Calculated properties

crystal, case, method, remark, "segregation energy, E(Ti at this site) − E(Ti at film center) [eV per Ti]"
unsupported (001) nanosheet comprising 6 cationic layers of m-Hf0.5Zr0.5O2 (P21/c), "Hf and Zr in alternate planes, 2×1 cell, bare, doped with 1 Ti for Hf per 53 Å² cell, dopants in the outermost cation layer at the face with the lower vacuum level before doping", PBEsol on r2SCAN+rVV10 geometries, the same calculation in r2SCAN+rVV10 missed its lab check; includes a lasting rearrangement of the host, -0.920